crystal  space group  system  functional  remark  result
CsHgAlF6  P312  neutral F vacancy, 27-atom cell  r2SCAN+D3(BJ)-ATM  doubtful  calculated maximum bandgap in the neighbourhood of the Fermi energy 2.093 eV
Hf2TaPt9  P4/mmm  point defect Mo_Hf, site fraction 1/4  r2SCAN meta-GGA  -  a 3.991 Å; c-axis lattice parameter 11.96 Å; average distance from the dopant site to its 12 nearest neighbors 2.838 Å; volumetric strain based on volume per atom -0.390 %
In4AlP4Sb  Imm2  neutral Li interstitial, 30-atom cell  DFT (PBEsol)  -  calculated maximum bandgap in the neighbourhood of the Fermi energy 0.432 eV; calculated gap between the highest occupied and lowest unoccupied levels 0.000 eV
CuGaOS  P21/c  (110) surface plane, thickness t = 8.9 Å  HSE06 hybrid DFT  -  electron affinity (EA) 3.66 eV